Computed values

1. N diffusion along the Σ17 (530)[001] symmetric tilt grain boundary in bcc Mo: RPBE (remark: the same calculation in r2SCAN missed its lab check) substitutional N energy relative to the most stable N site there 1.06 eV, relative stability of the N interstitial (energy above the lowest-energy N state there) 0.00 eV
2. N diffusion along the coincidence interface of Cu(111) with O-terminated α-quartz SiO2(0001), matched at 4:1 surface cells, rotated by 0°, SiO2 strained by 2.8% and 2.8%: RPBE (remark: the same calculation in r2SCAN missed its lab check; an idealized interface) substitutional N energy relative to the most stable N site there 0.00 eV
3. N diffusion along the coincidence interface of Rh(111) with N-terminated WC-type TaN(0001), 16:13 surface unit cells, twist angle 13.9°, in-plane strain in TaN of 1.5% and 1.5%: RPBE (remark: the same calculation in r2SCAN missed its lab check; an idealized interface) substitutional N energy relative to the most stable N site there 0.00 eV, relative stability of the N interstitial (energy above the lowest-energy N state there) 0.12 eV